Ca3SeSiC2 in Cmmm; optB86b-vdW; formation enthalpy -0.3 eV atom⁻¹